{"compound": "Zr-site Li in amorphous Ru50Zr50", "system": "averaged over sites", "method": "DFT (r2SCAN)", "remark": "not checked against measurements; a learned potential made the glass; some hops end in hardly any well; only 1 site gave a value; sites were chosen for an easy hop of the host's atom", "vacancy-mediated migration barrier into an adjacent Zr vacancy [eV]": 0.17}